DFT results

Crystal & Space group & System & Method & Remark & Result \\
\hline
Sn2PdLa8 & No. 12 & (001) surface, 19.3 Å thin film & hybrid DFT (HSE06) & - & density of states within about 0.2 eV of the Fermi energy 0.738 states/eV per atom \\
VMgO3 & No. 63 & Sb on the Mg site (Sb_Mg), 1 of 6 replaced & DFT (PBEsol) & doubtful & calculated maximum gap around the Fermi energy 1.616 eV \\
Al4ZnGeN6 & No. 8 & neutral Al vacancy (V_Al) (site 1 of 2), 36 atoms per supercell, pure elements as reference & DFT (PBEsol) & - & formation enthalpy 9.04 eV \\
Ag5CaF8 & No. 82 & Au on the Ag site (Au_Ag) (4-fold site), 1 of 10 replaced & WC & - & density of states within about 0.4 eV of the Fermi energy 0.255 states/eV per atom \\
SrMg6In6 & C2/m & - & MS-PBEl & - & density of states within about 0.4 eV of the Fermi energy 0.383 states/eV per atom \\
Hf2Si & No. 140 & Pd on the Si site (Pd_Si), 25% Pd substitution & optB88-vdW & - & density of states within about 0.4 eV of the Fermi energy 0.713 states/eV per atom \\
In2AuSc3 & No. 123 & Sn on the In site (Sn_In), 1 of 8 replaced & r2SCAN+SOC & doubtful: it includes the strain energy of another functional's geometry & substitutional energy -0.13 eV \\
L12 AuCu3 & Pm-3m & Sn substituting for Au, 1 in 8 & DFT (PBEsol) & - & density of states within about 0.4 eV of the Fermi energy 0.292 states/eV per atom \\
CdZn2CuMg3Si2 & No. 38 & - & DFT (r2SCAN) & - & calculated energy band gap 0.00 eV \\
Ga6P3AsSb2 & No. 156 & neutral Sb vacancy (V_Sb) (site 2 of 2), supercell of 36 atoms & DFT (r2SCAN) & doubtful: two programs disagree under PBEsol & net spin magnetization integrated over the cell 0.369 μ_B \\
Pt14RhW & No. 123 & neutral Pt vacancy (V_Pt) (site 1 of 5), supercell of 32 atoms & PBEsol+DMFT & - & largest screened d-shell local moment in the paramagnetic phase 0.310 μ_B; largest unscreened (instantaneous) d-shell local moment 1.303 μ_B \\
Ir5Sc6Mg & No. 71 & - & vdW-DF2 & - & calculated energy band gap 0.00 eV \\